Calculated properties

Calculations on the carbon-zirconium pair (CSi–ZrSi) in α-quartz silica (space group P3_221) (charge -1, spin 1/2, about C1 symmetry, nucleus: Zr with 5 O at 1.94 to 2.13 Å, part of the defect, 3.04 Å from the atom with the most spin) with PBEsol on HSE06 geometries (remark: a lower, rearranged state exists) yield a quadrupole coupling eQVzz/h of ⁹¹Zr of -52.4 MHz and a net spin on the atom (in its Voronoi cell) of 0.043 electrons. With r2SCAN+rVV10, we obtain for the band of the scissor of NH2 bonded to two Mo (one mode per cell) at the reacting site after the step NH3 → NH2* + H* (NH3 dissociates at a bond to H) on Mo(110) bearing 0.5 ML O at threefold hollow sites in a (2×1) arrangement (supercell cross-section 1.1 nm²) (remark: such values missed their lab check in r2SCAN+rVV10; the product may have lower forms) a harmonic wavenumber of 1551 cm-1 and a harmonic wavenumber with D in place of H of 1139 cm-1. Calculations on the transition state of the gas-phase protolysis Si(CH3)2(N(CH3)2)(OH) + H2O → Si(CH3)(N(CH3)2)(OH)2 + CH4 (singlet reaction channel) with ωB97X-D3(BJ) yield a Si-C distance (breaking bond) of 2.22 Å, a Si-C Mayer bond order (breaking bond) of 0.60, a H-O distance (breaking bond) of 1.22 Å, a H-O Mayer bond order (breaking bond) of 0.44, a Si-O distance (forming bond) of 1.91 Å and a Si-O Mayer bond order (forming bond) of 0.70. Calculations on molybdenum replacing silicon (MoSi) in zirconium disilicide (space group Cmcm) (lowest-energy inequivalent site) with RPBE on r2SCAN geometries (remark: not checked against measurements) yield a solution energy (against bulk Mo and bulk Si) of 1.78 eV. With r2SCAN on HSE06 geometries, we obtain for the aluminum-oxygen pair (AlC–OC) in carbon (space group Fd-3m) (charge -2, spin 1/2, about C1 symmetry, nucleus: C with 1 O at 1.29 Å and 3 C at 1.50 to 1.53 Å, 3.0 Å from the atom with the most spin) a net spin on the atom (in its Voronoi cell) of 0.030 electrons. Calculations on one impact of a neutral 50 eV Ar atom on (0001) surface of β-Si3N4 bearing 6.0 NH2 and 6.0 NH per nm² (along the surface normal, aiming point 0.1 Å from the uppermost Si atom, trajectory missing H 0.9 Å above the top by 0.52 Å and N at the top by 0.98 Å, 0 K slab, depth d > 0 below the host's highest atom, d < 0 above it) with r2SCAN molecular dynamics (remark: one trajectory, not a mean) yield a kinetic energy of the slab (at 0.8 fs) of 0.00 eV, a kinetic energy of the slab (at 5 fs) of 0.00 eV, a kinetic energy of the slab (at 9.2 fs) of 0.02 eV, a kinetic energy of the slab (at 13.4 fs) of 0.69 eV, a kinetic energy of the slab (at 17.9 fs) of 7.10 eV and a kinetic energy of the slab (at 23.2 fs) of 11.64 eV. With r2SCAN, we obtain for an extra S atom in amorphous WSi2 (mean over cells) (remark: not checked against measurements; a most stable site has a host atom moved to another place, and a lower one may have been missed; a learned potential made the glass) a zero-point correction to the solution energy at the most stable site (from triplet S2 gas) of 0.04 eV and a zero-point correction to the activation energy of diffusion of -0.01 eV. Calculations on C on an outer N site in free-standing monolayer WSi2N4 with r2SCAN+rVV10 yield a most stable charge with Fermi level in mid gap of -1 e. Calculations on an I atom (bonded to Hf of the surface; accepting an H bond from O) of reacted HI (split into I (on Hf) and H (on O)) on bare m-HfO2(-111) surface (adsorbed at a surface density of 0.76 × 10¹⁴ per cm²) with r2SCAN ΔSCF on r2SCAN+rVV10 geometries (remark: its lab check passed, but had no case like this; other products may be lower) yield a core-level I 3d5/2 binding energy (from the vacuum level of the adsorbate-free surface, calibrated to one measured line) of 624.14 eV. Calculations on a cluster of 2 Fe atoms on adsorbate-free Ge(100) in the p(2×2) buckled-dimer reconstruction (minimum-energy geometry found, adsorbate–surface reaction allowed) with PBEsol (remark: the same calculation in r2SCAN+rVV10 missed its lab check; may include a change of the surface itself; an atom lies within the surface; includes the cost of raising sunken adatoms to the surface; it reacts with the surface, and a lower structure may well be missing) yield a binding energy per atom against isolated adatoms (positive if bound) of -0.60 eV. Calculations on Pd on Ga's site in zinc-blende GaAs (space group F-43m) (net spin 2 μB at charge -1 and 1 μB at charge -2) with HISS (remark: the spin is unsure; this method missed its lab check) yield a transition level above valence band (-1/-2) of 1.23 eV and a transition level below conduction band (-1/-2) of 0.49 eV. Calculations on thermal ALD of MoSi2 on Si-terminated hexagonal MoSi2(10-11) from Mo(PF3)6, then SiCl4, then H2 (doses: 10 Pa for 2 s then 100 Pa for 10 s then 100 Pa for 10 s, with 5 s purges) with a mean-field microkinetic model on rev-vdW-DF2 (worse than guessing on published processes) (remark: this model missed its lab check; no growth of MoSi2; that may be false, as this functional puts deposition too far uphill) yield a net Mo growth per cycle (100 °C) of 0.00 atoms/nm², a net Si growth per cycle (100 °C) of 0.00 atoms/nm², a net Mo growth per cycle (200 °C) of 0.00 atoms/nm², a net Si growth per cycle (200 °C) of 0.00 atoms/nm², a net Mo growth per cycle (300 °C) of 0.00 atoms/nm² and a net Si growth per cycle (300 °C) of 0.00 atoms/nm². Calculations on α-Ga2O3 (R-3c) doped with F on 2.08% of the O sites (1.3×10²¹ cm⁻³) (without spin-orbit coupling, periodic arrangement of neutral dopant atoms, undoped bulk r2SCAN cell dimensions) with TASK on r2SCAN geometries (remark: not checked against measurements) yield a dopant scattering potential for electrons (rms matrix element times cell volume, between states 0.70 Å⁻¹ apart and 1.31 eV from the band edge) of 29 eV Å³. With r2SCAN, we obtain for a Zn atom (bonded to 5 O; 3.76 Å from the defect) at an O vacancy holding one H (charge +1; as H on metal; the missing O was bonded to 1 In, 1 Ga and 2 Zn; nearest metals Ga at 1.9 Å, Zn at 2.3 Å, In at 2.5 Å, Zn at 2.6 Å and Ga at 3.2 Å) in amorphous In-Ga-Zn oxide (In:Ga:Zn = 3:2:1) (remark: such values missed their lab check; a learned potential made the glass; includes a lasting rearrangement of the glass) a quadrupole coupling C_Q of ⁶⁷Zn of -8.1 MHz and a field-gradient asymmetry η of 0.71. Calculations on Ir on Cu's site in Cu2O (space group Pn-3m) with r2SCAN with HSE06 band edges (remark: not converged with the cell's size; spin-orbit coupling matters here, and is left out; less sure for a partly filled d or f shell; a charge may not be stable) yield a transition level above valence band (+2/+1) of 0.28 eV and a transition level below conduction band (+2/+1) of 1.76 eV. Calculations on the metal atom (of those within 4 Å) whose 1s level changes most at interstitial H (charge +1) in non-crystalline In-Zn oxide of metal composition In:Zn = 1:1 with r2SCAN ΔSCF (remark: not checked against measurements; a learned potential made the glass; without the cell's charged background, about 0.2 eV higher per unit of positive charge; some sites include a lasting rearrangement of the glass) yield a core-level In 3d binding-energy shift (relative to its element's mean in the defect-free film, mean over 14 sites where that is In) of 0.22 eV, a core-level In 3d binding-energy shift (relative to its element's mean in the defect-free film, lowest of 14 sites where that is In) of 0.01 eV, a core-level In 3d binding-energy shift (relative to its element's mean in the defect-free film, highest of 14 sites where that is In) of 0.49 eV, a core-level In 3d binding-energy shift (relative to its element's mean in the defect-free film, mean over the 5 sites where it's bonded to 5 O) of 0.19 eV and a core-level In 3d binding-energy shift (relative to its element's mean in the defect-free film, mean over the 8 sites where it's bonded to 6 O) of 0.21 eV. With HSE06, we obtain for the silver-zinc pair (Ag_Zn–Zn_i) in zinc oxide (global-minimum configuration found for each charge state) (remark: not checked against measurements) a change in formation energy at a hydrostatic volume change of -1.5% (charge +1, Fermi level at the valence band top) of 262 meV, a change in formation energy at a hydrostatic volume change of +1.5% (charge +1, Fermi level at the valence band top) of -254 meV, a change in formation energy at -2% biaxial strain in the (001) plane (charge +1, Fermi level at the valence band top) of 291 meV, a change in formation energy at +2% biaxial strain in the (001) plane (charge +1, Fermi level at the valence band top) of -339 meV, a change in formation energy at -1% strain under uniaxial stress along [100] in the most favourable orientation (charge +1, Fermi level at the valence band top) of 55 meV and a change in formation energy at +1% strain under uniaxial stress along [100] in the most favourable orientation (charge +1, Fermi level at the valence band top) of -32 meV. With r2SCAN on HSE06 geometries, we obtain for a nitrogen-on-boron antisite (NB) in h-boron nitride (at the measured lattice, charge -1, spin 1/2, about Cs symmetry, nucleus: B with 3 N at 1.43 to 1.44 Å, 2.43 Å from the atom with the most spin, mean of 2 alike) (remark: a lower, rearranged state exists; in a test radical the isotropic part was over 25% off the all-electron value) an isotropic ¹¹B hyperfine coupling a of 16.2 MHz and an axial ¹¹B hyperfine coupling b (A∥ = a + 2b) of 2.11 MHz. With r2SCAN+rVV10, we obtain for one Ne atom in a-GeS2 (most favorable site in one cell, center to nearest glass atom 3.36 Å before insertion, shortest contact after insertion 3.40 Å for Ne–Ge, no thermal motion) (remark: a learned potential made the glass) a harmonic wavenumber of the guest with the glass held still (highest mode) of 70 cm-1, a harmonic wavenumber of the guest with the glass held still (2nd highest mode) of 60 cm-1 and a harmonic wavenumber of the guest with the glass held still (3rd highest mode) of 40 cm-1. Calculations on interstitial manganese (Mn_i) in Al4Sb3As (space group P-43m) (alloy with ordered site occupancies) with DD-RSH-CAM (remark: a lower state may be missing; a less sure level; this method missed its lab check on levels) yield a zero phonon line (hole capture at charge +1) of 0.89 eV, a relaxation energy (hole capture at charge +1) of 0.07 eV, an emission peak if radiative (hole capture at charge +1) of 0.81 eV and an emission width at 300 K (hole capture at charge +1) of 0.14 eV. With B3LYP-D4/C-PCM, we obtain for the first transition state in the aqueous oxidation of the Si-Si bond of SiH(OSiH3)2-SiH3 (a cluster model of silicon's native oxide) by peracetic acid with HF (3 further explicit waters, etchant at 1 mol/L, its parts already together, multistep oxidation; at this point: Si-O forms and 3 H transfers) a Si-Si distance (bond to the leaving group) of 2.342 Å, a magnitude of the imaginary frequency of 117 cm-1, a Si-O distance (forming bond) of 2.135 Å and an angle between the forming bond and the bond to the leaving group of 84 degrees. Calculations on interstitial vanadium (V, which isn't a vacancy) in zinc-blende SiGe (space group F-43m) (an ordered alloy, charge 0, spin 1/2, about C3v symmetry, nucleus: Si with 4 Ge at 2.39 to 2.40 Å, 4.6 Å from the atom with the most spin, mean of 6 alike) with PBEsol on HSE06 geometries (remark: the ground state is unsure) yield a net spin on the atom (in its Voronoi cell) of 0.001 electrons. Calculations on an O atom (of a hydroxyl; neighbours In at 2.24 Å (which has 6 O), In at 2.37 Å (6 O), In at 2.46 Å (6 O); H at 0.971 Å; 0.97 Å from the defect) at interstitial H (charge +1; as a hydroxyl; nearest metals In at 2.7 Å, Zn at 2.7 Å, In at 2.8 Å, In at 2.9 Å and In at 3.2 Å) in amorphous In-Zn oxide (In:Zn = 5:1) (1 eV broadening, energy scale calibrated to ZnO's measured peak) with LAK with a full core hole on r2SCAN geometries (remark: not checked against measurements; a learned potential made the glass; includes a lasting rearrangement of the glass) yield a peak cross-section of the O K-edge absorption (1st of 2 peaks) of 1.52 Mb and a peak cross-section of the O K-edge absorption (2nd of 2 peaks) of 0.85 Mb. Calculations on an O atom (bonded to 1 In, 1 Ga and 1 Zn; 3.36 Å from the defect) at an O vacancy with one H 4.3 Å away (charge +1; as H on metal; the missing O was bonded to 3 Ga and 1 Zn; the metals nearest to the vacant site are Ga at 2.1 Å, Zn at 2.2 Å, Ga at 2.4 Å, Ga at 2.5 Å and Ga at 3.1 Å) in reduced-density amorphous InGaZnO4 (ρ = 5.53 g cm⁻³) with r2SCAN (remark: such values missed their lab check; a learned potential made the glass; the structure isn't a minimum in HSE06) yield a quadrupole coupling C_Q of ¹⁷O of 4.03 MHz and a field-gradient asymmetry η of 0.09.